{"formula": "gas-phase reaction CH3Cl → CH3 + Cl", "xc": "r²SCAN+rVV10//PBE0-D3(BJ)", "reaction enthalpy Δ_rH at T = 298 K [kJ/mol]": 335.9}
{"formula": "InGaZnO4 (space group R3m) doped with 1.4×10²¹ cm⁻³ H on 2.78% of the O sites", "case": "crystal with Ga and Zn in separate layers, periodic array of neutral dopants, site beside 1 Ga and 3 Zn, at the undoped r2SCAN lattice, site symmetry m, no spin-orbit coupling", "xc": "HSE06 on r²SCAN geometries", "remark": "not checked against measurements", "rms electron–impurity matrix element times supercell volume at momentum transfer 0.73 Å⁻¹, 1.51 eV from the band edge [eV Å³]": 120}
{"formula": "CrB-type NiB", "case": "axes a < c < b", "xc": "PBEsol + Boltzmann transport with electron-phonon scattering", "remark": "the same calculation in r2SCAN missed its lab check", "a-axis phonon-limited resistivity at 295 K [uOhm cm]": 12.3, "electrical resistivity due to phonon scattering at 295 K, current along b [uOhm cm]": 9.72, "phonon-limited electrical resistivity along c at 295 K [uOhm cm]": 8.22, "phonon-limited electrical resistivity at 295 K from the direction-averaged conductivity [uOhm cm]": 9.80, "electron mean free path λ at 295 K, from the ρλ product and the phonon-limited resistivity [nm]": 11.1}
{"formula": "the reaction 3 NiCp(NO)(g) + AlCl3(g) + 21/2 H2(g) → Ni3Al(s) + 3 CpH(g) + 3 HCl(g) + 3 NH3(g) + 3 H2O(g)", "xc": "RPBE//rev-vdW-DF2", "remark": "this method missed its lab check, putting depositions too far uphill", "reaction energy (electronic) [eV]": -8.07, "ΔG at 200 °C with each gas at 1 bar [eV]": -5.73, "ΔG at 300 °C with each gas at 1 bar [eV]": -5.57, "ΔG at 400 °C with each gas at 1 bar [eV]": -5.38}
{"formula": "MeCpH adsorbed on Ir(111)", "case": "MeCpH: 1-methylcyclopentadiene", "xc": "RPBE//rev-vdW-DF2", "remark": "the same calculation in rev-vdW-DF2 missed its lab check", "E_ad (negative = bound) [eV]": -0.79, "formation energy with CH4(g) and H2(g) as reference states [eV]": 6.34}
{"formula": "W2N", "sg": "#141", "case": "random substitution of nitrogen by oxygen, 3.1 per 100 lattice sites, or 9% of the N sites, atoms at rest, averaged over directions", "xc": "PBEsol + Kubo-Greenwood", "remark": "not checked against measurements", "residual resistivity ρ_0 [uOhm cm]": 27.9, "residual electrical resistivity normalized by defect concentration [μΩ cm per % of sites]": 8.9}
{"formula": "C4H4NO2⁻ binding to [Cu(H2O)4]⁺ in water to give [Cu(C4H4NO2)(H2O)] with release of 3 H2O", "case": "ligand, in any protonation state: succinimidate", "xc": "ωB97M-V/SMD//B3LYP-D4 with 12 explicit outer waters plus a DLPNO-CCSD(T) correction found without them", "remark": "the same calculation in ωB97M-V/SMD missed its lab check; the method's mean absolute error on like measurements is 2.3 log units; a structure keeps a stray imaginary mode", "lg K for complex formation at 25 °C": 12.8}
{"formula": "gas-phase dissociative electron attachment e⁻ + SiHEt3 → SiHEt2⁻ + C2H5", "xc": "r²SCAN-D4//ωB97X-D3(BJ)", "remark": "not checked against measurements", "thermochemical threshold E_th(0 K) [eV]": 2.46}
{"formula": "the gas-phase dissociative electron attachment e⁻ + ZnEtI → ZnI + C2H5⁻", "xc": "CCSD(T)//ωB97X-D3(BJ)", "remark": "not checked against measurements", "thermochemical threshold E_th(0 K) [eV]": 3.17}
{"formula": "zinc-blende GaP", "sg": "F-43m", "case": "B on P's site", "xc": "DD-RSH-CAM", "remark": "may be too deep", "(0/−1) acceptor level above the valence band [eV]": 0.35, "(0/−1) acceptor level below the conduction band [eV]": 1.96, "(−1/−2) double acceptor level above the valence band [eV]": 0.75, "(−1/−2) double acceptor level below the conduction band [eV]": 1.56}
{"formula": "acac loss from adsorbed SiCl3OC(CH3)(CHC(CH3)(O)), giving acac* + SiCl3*, on Co/Si-terminated CoSi(100)", "case": "acac: acetylacetonate", "xc": "r²SCAN+rVV10//rev-vdW-DF2", "remark": "not checked against measurements; a lower, chelated state may have been missed; the slab's lower magnetic state isn't used", "Δ_rE for separately adsorbed species [eV]": -0.57}
{"formula": "second transition state in the aqueous cleavage of the Si-O bond of Si(OSiH3)2(CH3)-OSiH3 (a cluster model of a low-k organosilicate) by NH3", "case": "3 further explicit waters, etchant at 1 mol/L, associative path; at this point: Si-O breaks", "xc": "B3LYP-D4/C-PCM", "r(Si–O_leaving) [Å]": 2.449, "magnitude of the unstable-mode frequency [cm-1]": 115}
{"formula": "amorphous In-Ga-Zn oxide (In:Ga:Zn = 4:2:3)", "case": "O atom (bonded to 2 In and 1 Ga; 3.00 Å from the defect) at interstitial H (charge +1; as a hydroxyl; nearest metals Zn at 2.5 Å, In at 2.6 Å, In at 2.9 Å, In at 3.1 Å and Ga at 3.2 Å)", "xc": "HSE06 on r²SCAN geometries", "remark": "such values missed their lab check; a learned potential made the glass", "¹⁷O C_Q [MHz]": 4.21}
{"formula": "clean (110) surface of tungsten", "case": "N atom (in C6H15NSi; bonded to 2 C and Si, and to W of the surface) of reacted SiH3(NiPr2) (split into C6H16NSi (on W) and H (on W)), coverage 0.88 per nm²", "xc": "r²SCAN ΔSCF on r²SCAN+rVV10 geometries", "remark": "not checked against measurements; other products may be lower", "N 1s core-level shift (CLS) referenced to N coordinated by 2 C and Si in gas-phase SiH3(NiPr2), aligned to the vacuum level by adding the adsorbate-free surface's work function [eV]": -0.17, "initial-state part of the N 1s shift (relative to N bonded to 2 C and Si in gaseous SiH3(NiPr2), after adding the adsorbate-free surface's work function) [eV]": 2.43, "final-state (screening) part of the N 1s shift (relative to N bonded to 2 C and Si in gaseous SiH3(NiPr2), after adding the adsorbate-free surface's work function) [eV]": -2.60}
{"formula": "bare Cu(111)", "case": "reaction Hf(NMe2)4 → C8H23HfN4* + H* (by C-H scission; Hf(NMe2)4 = tetrakis(dimethylamido)hafnium) at a full inhibitor layer of 3-hexyne (bound by hexyne → C6H9* + ½ H2; 2.7 per nm²), 1.48 nm² cell, gas at 10 Pa", "xc": "transition-state theory on r²SCAN+rVV10", "remark": "not checked against measurements; an unconfirmed saddle; the inhibitors move aside, over an unknown barrier; with estimated vibrations", "Arrhenius activation energy referenced to the adsorbed state at 250 °C [eV]": 1.47, "log10 of the frequency factor for reaction of the adsorbed molecule in s⁻¹ at 250 °C": 9.9, "base-10 logarithm of the unimolecular rate constant from the adsorbed state in s⁻¹ at 250 °C": -4.2, "log10 of the reaction probability per surface collision at 250 °C": -17.9}
{"formula": "a Si dangling bond (backed by three N) near the interface of Si3N4 on the polar faces of GaN", "case": "1.0 Å into the amorphous Si3N4 from interface 2, the N face, (000-1), of GaN against Si3N4, total charge 0, reaction: Si• + H2 → Si-H + H", "xc": "LC-ωPBE", "remark": "one path at one site in one model; not checked against measurements", "IS energy referenced to the separated reactants, neutral dangling bond and gas-phase H2 [eV]": 0.14, "ΔE_TS vs. DB⁰ + H2(g) [eV]": 0.73, "reaction energy for infinitely separated reactants and products [eV]": 0.48}